Q: What does r2SCAN+rVV10 give for the etch step (*Si)(*SiH)2SiH + Br2(g) → (*SiH)2SiHBr + *SiBr (Br2 breaking the Si-Si back bond) on hydrogen-terminated silicon (110) with one Si-H bond per top-layer atom (cell area 1.25 nm²)?
A: The r(Si–Br) of the shorter new bond in the product is 2.27 Å and the length of the longer of the two newly formed Si-Br bonds in the product is 2.27 Å.